Compound; System; Functional; Remark; net Bader charge on the reacting Mo atom at the saddle point [e]; net Bader charge on the reacting O atom at the saddle point [e]; net Bader charge on the reacting C atom at the saddle point [e]; net Bader charge on the reacting Cl atom at the saddle point [e]
bare (010) surface of α-MoO3; ligand transfer O* + CH3COCl → O-CO(CH3)* + Cl*, which hands Cl to a top Mo atom (originally bonded to 6 O), 1.29 nm² cell; r2SCAN+rVV10; the slab may be too thin; 2.77; -0.81; 1.32; -0.48